Simulation summary

transition-state theory on rev-vdW-DF2//r²SCAN+rVV10 predicts that HfCl4 adsorbed on a full inhibitor layer of FC6H4NH2 (bound by FC6H4NH2 + OH* → C6H5NF* + H2O; 3.3 per nm²) on a-HfO2 (6.7 OH/nm²) (1.19 nm² supercell) (remark: not checked against measurements; it binds more strongly between the inhibitors; one patch of a glass that a learned potential made; rates may be too high at low temperature; with estimated vibrations) has a kB T² d ln k_des/dT for molecular desorption at 250 °C of 0.57 eV, a log10[k_des,mol (s⁻¹)] at 150 °C of 11.4 and a log10[k_des,mol (s⁻¹)] at 250 °C of 12.7.
transition-state theory on HSE06-D3(BJ)//r²SCAN+rVV10 gives (1-ethyl-1,4-cyclohexadiene)(ethylbenzene)ruthenium adsorbed on α-cristobalite SiO2(101) with 4.9 Si-H per nm² (1.63 nm² cell) (remark: not checked against measurements) a kB T² d ln k_des/dT for molecular desorption at 250 °C of 0.71 eV, a log10[k_des,mol (s⁻¹)] at 150 °C of 9.2, a log10[k_des,mol (s⁻¹)] at 250 °C of 10.8, a log10[k_des,mol (s⁻¹)] at 350 °C of 11.9 and a log10[k_des,mol (s⁻¹)] at 450 °C of 12.7.
transition-state theory on r²SCAN+rVV10 gives HfCl4 adsorbed on a full inhibitor layer of benzoic acid (bound by PhCOOH → C7H5O2* + ½ H2; 2.0 per nm²), less one molecule per cell, on clean (110) surface of tungsten (1.48 nm² supercell) (remark: not checked against measurements; with estimated vibrations) a kB T² d ln k_des/dT for molecular desorption at 250 °C of 3.48 eV, a lg(A/s⁻¹) for desorption of the undissociated molecule, T = 250 °C of 18.3, a log10[k_des,mol (s⁻¹)] at 150 °C of -23.1, a log10[k_des,mol (s⁻¹)] at 250 °C of -15.2 and a log10[k_des,mol (s⁻¹)] at 350 °C of -9.8.
transition-state theory on optB88-vdW//r²SCAN+rVV10 predicts that bis(ethylcyclopentadienyl)ruthenium adsorbed on a full inhibitor layer of butyltrihydroxysilane (bound by Si(nBu)(OH)3 → SiC4H11O3* + ½ H2; 5.1 per nm²) on clean (0001) surface of ruthenium (1.57 nm² supercell) (remark: not checked against measurements; with estimated vibrations) has a kB T² d ln k_des/dT for molecular desorption at 250 °C of 0.76 eV, a log10[k_des,mol (s⁻¹)] at 150 °C of 9.2, a log10[k_des,mol (s⁻¹)] at 250 °C of 10.9 and a log10[k_des,mol (s⁻¹)] at 350 °C of 12.1.
transition-state theory on optB88-vdW//r²SCAN+rVV10 gives MoO2Cl2 adsorbed on a full inhibitor layer of butanoic acid (bound by nPrCOOH → C4H7O2* + ½ H2; 5.6 per nm²), less one molecule per cell, on bare TiN(100) (1.78 nm² cell) (remark: not checked against measurements; it binds more strongly between the inhibitors; the adsorbed precursor is ionized, so this holds only at about one per cell; with estimated vibrations) a kB T² d ln k_des/dT for molecular desorption at 400 °C of 0.68 eV, a log10[k_des,mol (s⁻¹)] at 250 °C of 9.9, a log10[k_des,mol (s⁻¹)] at 400 °C of 11.4 and a log10[k_des,mol (s⁻¹)] at 550 °C of 12.3.
transition-state theory on HSE06-D3(BJ)//r²SCAN+rVV10 predicts that H2O adsorbed on a full inhibitor layer of ethanol (bound by EtOH + OH* → C2H5O* + H2O; 4.5 per nm²) on m-ZrO2(-111) hydroxylated with 4.5 bridging OH nm⁻² (1.33 nm² supercell) (remark: r2SCAN+rVV10 missed its lab check on layers' densities and losses) has a kB T² d ln k_des/dT for molecular desorption at 250 °C of 1.10 eV, a log10[k_des,mol (s⁻¹)] at 150 °C of 3.8, a log10[k_des,mol (s⁻¹)] at 250 °C of 6.3, a log10[k_des,mol (s⁻¹)] at 350 °C of 8.0 and a log10[k_des,mol (s⁻¹)] at 450 °C of 9.2.
transition-state theory on r²SCAN+rVV10 predicts that bis(ethylcyclopentadienyl)ruthenium adsorbed on a full inhibitor layer of 3-hexyne (bound by hexyne + H* → C6H11*; 2.8 per nm²), less one molecule per cell, on Cu2O(100) with 5.6 bridging OH per nm² (a model of copper's native oxide) (1.43 nm² cell) (remark: not checked against measurements; with estimated vibrations) has a kB T² d ln k_des/dT for molecular desorption at 250 °C of 0.98 eV, a lg(A/s⁻¹) for desorption of the undissociated molecule, T = 250 °C of 18.2, a log10[k_des,mol (s⁻¹)] at 150 °C of 6.6, a log10[k_des,mol (s⁻¹)] at 250 °C of 8.8 and a log10[k_des,mol (s⁻¹)] at 350 °C of 10.3.
transition-state theory on r²SCAN+rVV10 gives tricarbonyl(trimethylenemethane)ruthenium adsorbed on a full inhibitor layer of butanethiol (bound by BuSH + OH* → C4H9S* + H2O; 4.1 per nm²), less one molecule per cell, on amorphous MoO3 with an OH density of 4.1 nm⁻², as a model of native Mo oxide (1.46 nm² supercell) (remark: not checked against measurements; one patch of a glass that a learned potential made; with estimated vibrations) a kB T² d ln k_des/dT for molecular desorption at 250 °C of 0.66 eV, a lg(A/s⁻¹) for desorption of the undissociated molecule, T = 250 °C of 17.6, a log10[k_des,mol (s⁻¹)] at 150 °C of 9.7, a log10[k_des,mol (s⁻¹)] at 250 °C of 11.2 and a log10[k_des,mol (s⁻¹)] at 350 °C of 12.2.
transition-state theory on optB88-vdW//r²SCAN+rVV10 gives H2 adsorbed on disordered RuO2 layer on Ru(0001), with 3.8 OH per nm² (a model of ruthenium's native oxide), carrying the product of O-H* + Mo(NMe2)4 → O-Mo(NMe2)3* + HNMe2 (1.57 nm² supercell) (remark: not checked against measurements; its electronic state is in doubt; one patch of a glass that a learned potential made; the precursor's own reaction is doubtful) a kB T² d ln k_des/dT for molecular desorption at 250 °C of 0.14 eV, a log10[k_des,mol (s⁻¹)] at 150 °C of 10.8, a log10[k_des,mol (s⁻¹)] at 250 °C of 11.1, a log10[k_des,mol (s⁻¹)] at 350 °C of 11.4 and a log10[k_des,mol (s⁻¹)] at 450 °C of 11.5.
transition-state theory on r²SCAN+rVV10 gives trimethylindium adsorbed on a full inhibitor layer of (dimethylamino)trimethylsilane (bound by SiMe3(NMe2) + H* → SiC3H9* + C2H7N; 2.7 per nm²) on a-Al2O3 (7.2 OH/nm²) (1.11 nm² supercell) (remark: not checked against measurements; one patch of a glass that a learned potential made; the slab has a lower form; with estimated vibrations) a kB T² d ln k_des/dT for molecular desorption at 250 °C of 0.59 eV, a lg(A/s⁻¹) for desorption of the undissociated molecule, T = 250 °C of 16.3, a log10[k_des,mol (s⁻¹)] at 150 °C of 9.3, a log10[k_des,mol (s⁻¹)] at 250 °C of 10.7 and a log10[k_des,mol (s⁻¹)] at 350 °C of 11.6.
transition-state theory on optB88-vdW//r²SCAN+rVV10 gives MoCl5 adsorbed on a full inhibitor layer of (dimethylamino)trimethylsilane (bound by SiMe3(NMe2) → SiC3H9* + C2H6N*; 1.1 per nm²) on Mo(110), with half a layer of O in threefold hollows (2×1) (1.82 nm² cell) (remark: not checked against measurements; with estimated vibrations) a kB T² d ln k_des/dT for molecular desorption at 400 °C of 2.38 eV, a log10[k_des,mol (s⁻¹)] at 250 °C of -5.3, a log10[k_des,mol (s⁻¹)] at 400 °C of -0.1 and a log10[k_des,mol (s⁻¹)] at 550 °C of 3.1.
transition-state theory on rev-vdW-DF2//r²SCAN+rVV10 gives tricarbonyl(1,3-cyclohexadiene)ruthenium adsorbed on a full inhibitor layer of acetylacetone (enol) (bound by Hacac → C5H7O2* + ½ H2; 2.7 per nm²), less one molecule per cell, on clean (111) surface of copper (1.48 nm² supercell) (remark: not checked against measurements; the inhibitors move aside, over an unknown barrier; with estimated vibrations) a kB T² d ln k_des/dT for molecular desorption at 250 °C of 0.77 eV, a log10[k_des,mol (s⁻¹)] at 150 °C of 7.9, a log10[k_des,mol (s⁻¹)] at 250 °C of 9.7 and a log10[k_des,mol (s⁻¹)] at 350 °C of 10.9.
transition-state theory on rev-vdW-DF2//r²SCAN+rVV10 predicts that MoCl5 adsorbed on a full inhibitor layer of butanethiol (bound by BuSH → C4H9S* + ½ H2; 5.4 per nm²), less one molecule per cell, on bare Pt(111) (1.67 nm² cell) (remark: not checked against measurements; the inhibitors move aside, over an unknown barrier; with estimated vibrations) has a kB T² d ln k_des/dT for molecular desorption at 400 °C of 1.17 eV, a log10[k_des,mol (s⁻¹)] at 250 °C of 6.8, a log10[k_des,mol (s⁻¹)] at 400 °C of 9.4 and a log10[k_des,mol (s⁻¹)] at 550 °C of 11.0.
transition-state theory on rev-vdW-DF2//r²SCAN+rVV10 predicts that H2 adsorbed on β-Si3N4(0001) with 6.0 OH and 6.0 NH per nm², carrying the product of O-H* + Ru(EtCp)(dmpd) → O-Ru(EtCp)* + Hdmpd (1.50 nm² supercell) (remark: not checked against measurements; includes a rearrangement of the surface; the reference surface relaxed to a lower form; the slab has a lower form) has a kB T² d ln k_des/dT for molecular desorption at 250 °C of 0.44 eV, a log10[k_des,mol (s⁻¹)] at 150 °C of 10.0, a log10[k_des,mol (s⁻¹)] at 250 °C of 11.0, a log10[k_des,mol (s⁻¹)] at 350 °C of 11.7 and a log10[k_des,mol (s⁻¹)] at 450 °C of 12.2.